DFT results

[PBEsol] AlNbO4 (space group I-4m2): heat of formation = -2.83 eV/atom
[r2SCAN] ScZnZr2 (space group I-4m2): heat of formation = -0.08 eV/atom